DFT results

According to RPBE//rev-vdW-DF2, SiH2F2 adsorbed on the Si/Ti-terminated Ti5Si3(0001) surface (remark: the same calculation in rev-vdW-DF2 missed its lab check; the program warned about an electronic state) has a ΔE_ads (negative for stable adsorption) of -1.56 eV and a formation energy E_f with respect to gaseous HF, SiH4 and H2 of -3.77 eV.

At the PW6B95-D3(BJ)//ωB97X-D3(BJ) level, the ligand redistribution RuHCl(CO)3(g) + AlH3(g) → RuH2(CO)3(g) + AlH2Cl(g) (remark: not checked against measurements) shows a ΔH of reaction at 298 K of -69.2 kJ/mol.

According to r2SCAN+rVV10, antipolar orthorhombic (Pbca) HfO2 with Ca on 6.25% of the cation sites and compensating vacancies on 3.12% of the O sites (clamped to the polar phase's (001) plane at +2% biaxial strain, in its own lowest orientation, one quasi-random Hf30Ca2O62 cell) has an effective CN of Ca of 5.9, a mean Ca bond length of 2.328 Å, an effective CN of Hf of 6.6, a mean Hf bond length of 2.136 Å, an effective CN of O of 3.4 and a mean O bond length of 2.140 Å.

According to r2SCAN, the silicon–nitrogen complex (Si_Al–N_i) in wurtzite AlN (charge +1, Cs symmetry, local vibrational mode: the 2nd highest of 2, mostly of atoms other than the defect's N and Si, in a phonon gap) has a fraction of the mode's kinetic energy on one N atom 1.76 Å from the defect Si atom of 0.23, a mode kinetic energy fraction on N at 1.36 Å from the defect's N of 0.20, a fraction of the mode's kinetic energy on a nearby Al atom of 0.08, a fractional contribution to the mode's kinetic energy from the larger contributor of 2 nitrogen atoms 1.74 Å from the defect's silicon of 0.06, a fraction of the mode's kinetic energy localized on the defect's Si atom of 0.03 and a fractional contribution to the mode's kinetic energy from the smaller contributor of 2 nitrogen atoms 1.74 Å from the defect's silicon of 0.03.

According to ωB97M-V/SMD//B3LYP-D4, the second intermediate in the aqueous cleavage of the Si-N bond of Si(NH2)2(OH)-NH2 (a cluster model of silicon nitride) by HO2⁻ (keeping its O-O bond) (3 further explicit waters, etchant at 1 mol/L, associative path; at this point: adduct) has a Wiberg bond index of the Si–N bond to the leaving group of 0.37, an IAO partial charge of the central Si of 1.74 e and an IAO charge q(N) of the leaving atom of -0.77 e.

According to DD-RSH-CAM, platinum at the lithium position (PtLi) in ferroelectric LiO3Ta (remark: spin-orbit coupling matters here, and is left out; less sure for a partly filled d or f shell; a charge may not be stable) has an ε(3+/2+) − Ev of 3.90 eV, an Ec − ε(3+/2+) of 2.64 eV, an ε(2+/1+) − Ev of 3.94 eV and an Ec − ε(2+/1+) of 2.60 eV.

At the harmonic transition-state theory on rev-vdW-DF2 level, ring C–H scission of adsorbed ethylcyclopentadiene to adsorbed EtCp and H on the (100) face of Ir (EtCpH: 1-ethylcyclopentadiene) (remark: this method missed its lab check on barriers) shows a log10 k_fwd (s⁻¹) at 200 °C of 11.1, a log10 k_fwd (s⁻¹) at 300 °C of 11.5, a log10 k_fwd (s⁻¹) at 400 °C of 11.8, a common logarithm of the rate constant of the back reaction in s⁻¹ per site, at 300 °C and unit coverages of 3.5 and a log₁₀ of the surface reaction probability per collision from the gas phase at 300 °C of 0.0.

At the r2SCAN+rVV10 level, the etch step (*C)3CH + H2O(g) → (*C)2CH(OH) + *CH (H2O breaking the C-C back bond) on diamond(111) with one H on each top C atom (computational cell spanning 0.88 nm² in the surface plane) (remark: this method missed its lab check on barriers) shows an activation energy Ea with respect to the adsorbed reactant state of 6.37 eV, a ΔE‡ measured from the separated reactants of 6.24 eV, an Ea (reverse) of 0.86 eV and an overall Ea (max. rise from any state to a later state) of 6.37 eV.

At the HSE06 level, interstitial Ru in alpha-As2Te3 (C2/m) (remark: a lower state may be missing; a further charge may be stable; this method missed its lab check) shows a highest stable charge q of 2 e and a lowest stable charge state of 0.00 e.

At the HSE06 level, calcium at the silicon position (CaSi) in 4H-CSi (P6_3mc) (4H polytype, charge -1, spin 1/2, on the quasi-cubic site of Si, about Cs symmetry, nucleus: C with 4 Si at 1.87 to 1.90 Å, 2.73 Å from the atom with the most spin, mean of 2 alike) shows an A(¹³C) principal value (smallest in magnitude) of 10.0 MHz, an A(¹³C) principal value (second largest in magnitude) of 10.2 MHz, a ¹³C hyperfine tensor eigenvalue with the largest absolute value of 29.2 MHz and a core-polarization contribution to the ¹³C isotropic hyperfine coupling constant of -6.61 MHz.

At the rev-vdW-DF2 level, subsurface interstitial N under the Mo/Si-terminated tetragonal MoSi2(110) surface (the most weakly bound atom of an adsorbed layer of 9.3 N atoms/nm² (5 per cell), with the others left on the surface, most stable site 2.15 to 4.3 Å deep) (remark: the layer reconstructs the surface, and other reconstructions may be lower) shows a N height above the topmost atoms of the clean surface of -2.66 Å, a nearest N–Si separation of 1.79 Å, a nearest N–Mo separation of 2.02 Å, a nearest-neighbor N–N distance between this atom and the rest of the layer of 4.38 Å and a net Bader charge of N of -1.91 e.

At the r2SCAN+rVV10//rev-vdW-DF2 level, the reaction Ta(CH3C(CH2)(CH3)N)(N(CH3)2)3* → Ta(N(CH3)2)3* + CH3C(CH2)(CH3)N* on N-terminated ε-TaN(10-11) (remark: this method puts whole depositions too far uphill) shows a reaction energy E_rxn, non-interacting separate adsorbates of -1.18 eV.

According to HSE06, sodium at the aluminum position (NaAl) in luzonite AlAs4Ga3 (chemically ordered alloy) has a PL FWHM (300 K, electron capture, initial charge -1) of 0.31 eV.

According to TASK, Si on Ga's site with added H near the interface of Si3N4 on the polar faces of GaN (d = 0.8 Å into GaN, interface 1: Ga-polar GaN(0001)/Si3N4) (remark: one site in one model; a metastable level in HSE06; the same calculation in HSE06 missed its lab check) has a (+1/0) charge transition level above the VBM of GaN of 0.72 eV.

According to PBEsol ΔSCF on r2SCAN+rVV10 geometries, a C atom (in C3H9Si; bonded to 3 H and Si) of reacted SiHMe3 (split into C3H9Si (on Ta) and H (on Ta)) on Ta(110) (clean surface) (surface concentration Γ = 0.81 nm⁻²) (remark: not checked against measurements; other products may be lower) has a core-level C 1s binding-energy shift (relative to C bonded to 3 H and Si in gaseous SiHMe3, after adding the adsorbate-free surface's work function) of -1.23 eV.

According to r2SCAN on HSE06 geometries, Ga on Zr's site in monoclinic ZrO2 (P21/c) (charge +1, spin 1, about C1 symmetry, nucleus: O with 1 Ga at 1.98 Å and 3 Zr at 2.24 to 2.41 Å, 2.86 Å from the atom with the most spin) (remark: a lower, rearranged state exists; in a test radical the isotropic part was over 25% off the all-electron value) has an isotropic part of the ¹⁷O hyperfine tensor of -4.17 MHz and a uniaxial hyperfine constant b of the oxygen-17 nucleus (A∥ = a + 2b) of -4.84 MHz.

At the optB86b-vdW level, a bilayer of MoSiGeN4 (N-Ge-N-Mo-N-Si-N from the bottom) on MoSiGeN4 (N-Si-N-Mo-N-Ge-N from the bottom) sliding from AbBcBbA BaAcAaB to AbBcBbA CbBaBbC stacking (atomic planes listed from the bottom, A/B/C for anions and a/b/c for cations) (remark: not checked against measurements; this method probably binds layers somewhat too strongly) shows an interlayer binding energy (in AbBcBbA BaAcAaB stacking) of 27.38 meV/Å², a sliding barrier (out of AbBcBbA BaAcAaB stacking) of 32.66 meV per unit cell, a sliding barrier per area (out of AbBcBbA BaAcAaB stacking) of 4.324 meV/Å² and a sliding barrier (out of AbBcBbA CbBaBbC stacking) of 1.92 meV per unit cell.

According to r2SCAN+rVV10, a surface Si atom (bonded to O and 2 Ge, and to F of the adsorbate; 0.7 Å below the adsorbate-free surface's top heavy atom) beside reacted SF6 (split into F4S (with no bond to the surface) and 2 × F (on Si)) on Si0.5Ge0.5(100) passivated with OH on the Si end and H on the Ge end of every dimer, switching sides from one dimer to the next in the row (surface concentration Γ = 0.82 nm⁻²) (remark: one random arrangement of the alloy; other products may be lower) has a d(Si–O) of 1.65 Å, a length of the shortest silicon–germanium bond of 2.42 Å, a Si-Ge bond length (max) of 2.45 Å and a r(Si_surf–F_ads) of 1.63 Å.

At the optB86b-vdW on r2SCAN geometries level, Ag migration by the vacancy mechanism in NbB2 (P6/mmm) (on Nb's site, paired with a vacancy of Nb) (remark: not checked against measurements; an upper bound; activation energies built on it missed their lab check) shows an in-plane migration barrier, (001) plane of 5.39 eV, an upper bound on the 3D migration barrier of 7.99 eV and a peak energy of the highest impurity–vacancy exchange step, measured from the most strongly bound impurity–vacancy pair of 0.36 eV.

At the PBEsol level, an isolated Pd adatom on Nb(110) (remark: the same calculation in r2SCAN+rVV10 missed its lab check on barriers) shows an Ea for hopping along the fast-diffusion direction of 0.459 eV.

According to r2SCAN+rVV10 on rescaled rev-vdW-DF2 geometries, a substitutional Mg impurity at a lattice site 2.3 Å beneath the (10-11) surface of Ru (remark: the same calculation in rev-vdW-DF2 missed its lab check on pure metals) has a Mg_Ru defect formation energy with chemical potentials from solid Mg and solid Ru of 0.74 eV and an energy of the impurity at this site relative to the same kind of site 4.4 Å deep (negative means more stable here) of 0.10 eV.

According to r2SCAN ΔSCF on r2SCAN+rVV10 geometries, a C atom (in a molecule with no bond to the surface; bonded to 2 H, C and S) of intact adsorbed HexSH on dimerized Si(100) (2×1) fully covered by OH/H pairs, one per dimer, with the OH groups in line along one side of the row (surface concentration Γ = 0.85 nm⁻²) (remark: its lab check passed, but had no case like this; the surface is metastable, as it has a lower form) has a BE(C 1s) relative to E_vac of the surface prior to adsorption (single-line experimental calibration) of 290.17 eV.

At the B3LYP-D4/C-PCM level, the aqueous cleavage of the Si-O bond of Si(OH)3-OH by OH⁻ with N(CH3)4⁺ (3 additional explicit water molecules, 1 M preassociated etchant, associative pathway) (remark: this method missed its lab check) shows a free-energy increase ΔG at 25 °C between the two states identified by ωB97M-V as setting the barrier of 66.2 kJ/mol.

According to r2SCAN, an O atom (bonded to 1 In and 3 Zn at 1.94 to 2.30 Å) in amorphous In-Zn mixed oxide with a molar In-to-Zn ratio of 2:1 (undefected host, quenched structure no. 5) (remark: such values missed their lab check; a learned potential made the glass) has a ¹⁷O quadrupole coupling C_Q (eQV_zz/h) of -2.04 MHz and a quadrupolar asymmetry parameter ηQ of 0.55.